Q: What does DFT-PBEsol give for the orthorhombic InGa2As3 (100) surface (Imm2) (6.1 Å thin film)?
A: The average nearest-neighbor distance is 2.486 Å, the geometric slab thickness excluding atomic radii is 4.728 Å and the min. internuclear distance is 2.438 Å.

Q: What does DFT-PBEsol give for a (010) film of Cd2SnO4 (about 10 Å thick, with Mg for the outermost Cd)?
A: The average nearest-neighbor distance is 2.050 Å, the separation of the outermost nuclei along the surface normal is 8.165 Å and the shortest interatomic distance between a substituted site and the remainder of the film is 1.920 Å.

Q: What does DFT-PBE give for the monoclinic CuZnS4 (001) surface (P2_1/c) (5.9 Å thin film)?
A: The average nearest-neighbor distance is 2.184 Å, the geometric slab thickness excluding atomic radii is 4.283 Å and the min. internuclear distance is 2.071 Å.

Task: estimate the DFT-PBE result for the (11-20) surface of Sr2AgAuBi2 (P-6m2) (7.4 Å film).
Answer: average nearest-neighbor distance 2.973 Å, geometric slab thickness excluding atomic radii 5.521 Å and min. internuclear distance 2.773 Å

Task: estimate the PBE+D3(BJ) result for an ultrathin sheet of berndtite (SnS2) (P-3m1) (layer count 2).
Answer: average nearest-neighbor distance 2.583 Å, separation of the outermost nuclei along the surface normal 8.794 Å and average interlayer spacing 5.830 Å

Q: What does DFT-PBE give for the (110) surface of MnNi2 (I4/mmm) (5.6 Å film)?
A: The average nearest-neighbor distance is 2.460 Å, the geometric slab thickness excluding atomic radii is 4.123 Å and the min. internuclear distance is 2.428 Å.

Q: What does DFT-PBEsol give for a sheet of Mo3Te5Se?
A: The average nearest-neighbor distance is 2.621 Å, the separation of the outermost nuclei along the surface normal is 3.678 Å, the lattice parameter a is 5.968 Å, the average distance from Te to its 3 nearest neighbors is 2.700 Å and the average distance from Se to its 3 nearest neighbors is 2.521 Å.

Q: What does DFT-PBEsol give for the (11-20) surface of AuNiPdSn (P3m1) (4.0 Å film)?
A: The average nearest-neighbor distance is 2.511 Å, the geometric slab thickness excluding atomic radii is 2.481 Å and the min. internuclear distance is 2.494 Å.

Q: What does DFT-PBE give for the monoclinic ordered NiGe0.5Si0.5 (010) surface (P2_1/m) (5.1 Å thin film)?
A: The average nearest-neighbor distance is 2.282 Å, the geometric slab thickness excluding atomic radii is 3.441 Å and the min. internuclear distance is 2.253 Å.

Task: estimate the DFT-PBEsol result for the cubic Ag2O (111) surface (Pn-3m) (10.9 Å thin film).
Answer: average nearest-neighbor distance 2.041 Å, geometric slab thickness excluding atomic radii 9.500 Å and min. internuclear distance 2.013 Å

Task: estimate the DFT-PBEsol result for the tetragonal Zr2Si (101) surface (I4/mcm) (8.2 Å thin film).
Answer: average nearest-neighbor distance 2.707 Å, geometric slab thickness excluding atomic radii 6.644 Å and min. internuclear distance 2.607 Å

Q: What does DFT-PBEsol give for the hexagonal CsZrBr3 (10-10) surface (P6_3/mmc) (6.9 Å thin film)?
A: The average nearest-neighbor distance is 2.922 Å, the geometric slab thickness excluding atomic radii is 4.720 Å and the min. internuclear distance is 2.761 Å.

Task: estimate the DFT-PBE result for the tetragonal LaIr2As2 (110) surface (P4/nmm) (6.5 Å thin film).
Answer: average nearest-neighbor distance 2.600 Å, geometric slab thickness excluding atomic radii 4.785 Å and min. internuclear distance 2.414 Å

Q: What does DFT-PBEsol give for the orthorhombic PtNiSi2 (010) surface (Pmc2_1) (11.6 Å thin film)?
A: The average nearest-neighbor distance is 2.313 Å, the geometric slab thickness excluding atomic radii is 10.26 Å and the min. internuclear distance is 2.262 Å.

Task: estimate the DFT-PBEsol result for the 4H-Ag (0001) surface (P6_3/mmc) (16.5 Å thin film).
Answer: average nearest-neighbor distance 2.852 Å, geometric slab thickness excluding atomic radii 14.12 Å and min. internuclear distance 2.852 Å

Task: estimate the DFT-PBEsol result for the trigonal Pt2Ga3 (0001) surface (P-3m1) (10.4 Å thin film).
Answer: average nearest-neighbor distance 2.568 Å, geometric slab thickness excluding atomic radii 8.809 Å and min. internuclear distance 2.521 Å

Q: What does DFT-PBEsol give for the (10-10) surface of WMo2 (P-3m1) (15.4 Å film)?
A: The average nearest-neighbor distance is 2.628 Å, the geometric slab thickness excluding atomic radii is 13.74 Å and the min. internuclear distance is 2.509 Å.

Task: estimate the DFT-PBE result for the hexagonal Mn3Ge (0001) surface (P6_3/mmc) (8.3 Å thin film).
Answer: average nearest-neighbor distance 2.510 Å, geometric slab thickness excluding atomic radii 6.630 Å and min. internuclear distance 2.474 Å

Task: estimate the DFT-PBE result for the CrB-type YGe (100) surface (Cmcm) (8.6 Å thin film).
Answer: average nearest-neighbor distance 2.798 Å, geometric slab thickness excluding atomic radii 6.455 Å and min. internuclear distance 2.565 Å

Task: estimate the DFT-PBE result for the hexagonal RbScO2 (11-20) surface (P6_3/mmc) (8.2 Å thin film).
Answer: average nearest-neighbor distance 2.233 Å, geometric slab thickness excluding atomic radii 8.385 Å and min. internuclear distance 1.988 Å

Task: estimate the DFT-PBE result for the orthorhombic ZnSiN2 (100) surface (Pna2_1) (7.9 Å thin film).
Answer: average nearest-neighbor distance 1.757 Å, geometric slab thickness excluding atomic radii 6.419 Å and min. internuclear distance 1.651 Å

Task: estimate the PBE+D3(BJ) result for an ultrathin sheet of hexagonal InS (P6_3/mmc) (1 monolayer).
Answer: average nearest-neighbor distance 2.531 Å, separation of the outermost nuclei along the surface normal 5.189 Å and lattice parameter a 3.860 Å

Q: What does DFT (LDA) give for an ultrathin sheet of W3Se4S2?
A: The average nearest-neighbor distance is 2.443 Å, the separation of the outermost nuclei along the surface normal is 3.431 Å, the lattice parameter a is 5.558 Å, the average distance from Se to its 3 nearest neighbors is 2.517 Å and the average distance from S to its 3 nearest neighbors is 2.385 Å.

Task: estimate the DFT-PBEsol result for the (11-20) surface of LiAlS2 (R3m) (7.5 Å film).
Answer: average nearest-neighbor distance 2.223 Å, geometric slab thickness excluding atomic radii 6.572 Å and min. internuclear distance 2.109 Å

Q: What does DFT-PBEsol give for the (001) surface of Co2GeS2Se (P21) (16.6 Å film)?
A: The average nearest-neighbor distance is 2.222 Å, the geometric slab thickness excluding atomic radii is 15.32 Å and the min. internuclear distance is 2.088 Å.

Q: What does DFT-PBEsol give for the face-centered cubic Ru (111) surface (8.7 Å thin film)?
A: The average nearest-neighbor distance is 2.579 Å, the geometric slab thickness excluding atomic radii is 6.384 Å and the min. internuclear distance is 2.579 Å.

Q: What does DFT-PBEsol give for the rhombohedral ordered SnS0.5Se0.5 (11-20) surface (R-3m) (4.1 Å thin film)?
A: The average nearest-neighbor distance is 2.650 Å, the geometric slab thickness excluding atomic radii is 2.088 Å and the min. internuclear distance is 2.617 Å.

Task: estimate the DFT (LDA) result for the tetragonal InGa2Sb3 (100) surface (I-4m2) (4.4 Å thin film).
Answer: average nearest-neighbor distance 2.619 Å, geometric slab thickness excluding atomic radii 3.438 Å and min. internuclear distance 2.582 Å

Task: estimate the DFT-PBE result for the tetragonal PbSn4SeTe4 (110) surface (I4mm) (6.4 Å thin film).
Answer: average nearest-neighbor distance 2.925 Å, geometric slab thickness excluding atomic radii 3.362 Å and min. internuclear distance 2.711 Å

Task: estimate the DFT-PBEsol result for the monoclinic Cd3ZnSSe3 (010) surface (Cm) (8.3 Å thin film).
Answer: average nearest-neighbor distance 2.458 Å, geometric slab thickness excluding atomic radii 7.120 Å and min. internuclear distance 2.288 Å

Task: estimate the DFT-PBEsol result for the delafossite CuInO2 (10-10) surface (R-3m) (4.8 Å thin film).
Answer: average nearest-neighbor distance 1.881 Å, geometric slab thickness excluding atomic radii 4.434 Å and min. internuclear distance 1.723 Å

Q: What does DFT (r2SCAN) give for an ultrathin sheet of SiAs?
A: The average nearest-neighbor distance is 2.357 Å, the separation of the outermost nuclei along the surface normal is 4.795 Å, the lattice parameter a is 3.672 Å, the lattice constant b is 21.20 Å and the average distance from Si to its 4 nearest neighbors is 2.373 Å.